[r²SCAN+rVV10+SOC] AgCuCdGeSe4 (I-4), Au substituting for Cd, 1 in 4 (remark: doubtful: it includes the strain energy of another functional's geometry): substitution energy = 1.79 eV
[r2SCAN] V4Ni5 (No. 139), copper replacing nickel (next to 8 Ni and 4 V), 1 in 15: substitution energy = 0.44 eV
[r²SCAN+D3(BJ)] Cu2ZnSiS4 (No. 31), titanium replacing silicon, 1 in 4 (remark: doubtful: it includes the strain energy of another functional's geometry): substitution energy = -1.65 eV
[r2SCAN] ordered Hf0.5Zr0.5CuSn2 (No. 99), yttrium replacing zirconium, 1 in 4: substitution energy = -0.52 eV
[PET-OMat-S (machine-learned potential)] Be3CdZn2Te6 (No. 156), arsenic replacing tellurium (site 2 of 6), 1 in 24: substitution energy = 0.66 eV
[r²SCAN+rVV10] B2 VRu, chromium replacing vanadium, 1 in 16 (remark: doubtful: the cells may be in different spin or electronic states, so their differences needn't come from the stated change): substitution energy = -0.44 eV
[r2SCAN] MoAl4 (Cm), Zn substituting for Al (site 1 of 7), 1 in 24: substitution energy = 0.99 eV
[HSE06] Rb2CdGe (No. 63), arsenic replacing germanium, 1 in 8 (remark: doubtful): substitution energy = -0.77 eV